Computed values

Within r2SCAN+rVV10 on rev-vdW-DF2 geometries, an ordered monolayer of the thiol C10H5F17S (R-SH → RS* + ½ H2, R = 1H,1H,2H,2H-perfluorodecyl) on bare CoSi2(111), ending in a Si-Co-Si trilayer (coverage 3.28 molecules nm⁻², 2 per surface cell) (remark: not checked against measurements) is found to have an energy change per molecule on reaction of the gas with the uncoated surface (negative if energy is released) of -2.34 eV and a work function of the bare surface of 5.34 eV.